{"formula": "TaHf5CN5", "sg": "P3m1", "case": "neutral N-site vacancy (site 3 of 5), 36-atom cell", "xc": "PBEsol", "density of states within about 0.4 eV of the Fermi level [states/eV per atom]": 0.291}
{"formula": "Bi2Te2S", "sg": "R3m", "case": "sheet, 2 layers", "xc": "HSE06@PBE", "remark": "doubtful", "electron affinity [eV]": 3.9}